First-principles data

We ran ωB97M-V//ωB97X-D3(BJ) on the gas-phase dissociation HfCp(NMe2)3⁺ → HfCp(NMe2)2 + NMe2⁺ (remark: not checked against measurements; a ground state's spin is unsure; the ion is taken intact, though it has a lower isomer) and found that its energy of dissociation at 0 K is 5.98 eV. When the gas-phase dissociation PH2Ph⁺ → PH2 + Ph⁺ is calculated with ωB97M-V//ωB97X-D3(BJ) (remark: not checked against measurements), the energy of dissociation at 0 K is 3.29 eV. When GeCl2(NH3)⁺ → GeCl(NH3)⁺ + Cl (gas phase) is calculated with ωB97M-V//ωB97X-D3(BJ) (remark: not checked against measurements), the energy of dissociation at 0 K is 1.73 eV. When the gas-phase dissociation NiPr⁻ → iPr⁻ + N (parent molecule: isopropylnitrene) is calculated with ωB97M-V//ωB97X-D3(BJ) (remark: not checked against measurements), the energy of dissociation at 0 K is 3.69 eV. We ran ωB97M-V//ωB97X-D3(BJ) on the gas-phase dissociation Ta(NtBu)Cl⁻ → Ta(NtBu)⁻ + Cl (remark: not checked against measurements) and found that its energy of dissociation at 0 K is 5.89 eV. When the gas-phase dissociation WCp(CO)(NO)⁻ → WCp(CO) + NO⁻ is calculated with ωB97M-V//ωB97X-D3(BJ) (remark: not checked against measurements; the double hybrid and the other functionals disagree; a ground state's spin is unsure), the energy of dissociation at 0 K is 5.11 eV. We ran ωB97M-V//ωB97X-D3(BJ) on the gas-phase dissociation Ti(NMe2)2(OH)2⁺ → Ti(NMe2)(OH)2 + NMe2⁺ (remark: not checked against measurements; a ground state's spin is unsure; the ion is taken intact, though it has a lower isomer) and found that its energy of dissociation at 0 K is 4.72 eV. When the gas-phase dissociation Rh(CNMe)⁺ → Rh⁺ + CNMe (CNMe: methyl isocyanide) is calculated with ωB97M-V//ωB97X-D3(BJ) (remark: not checked against measurements; unsure, as CCSD(T) disagrees; an atom's spin-orbit lowering may be too small), the energy of dissociation at 0 K is 2.81 eV.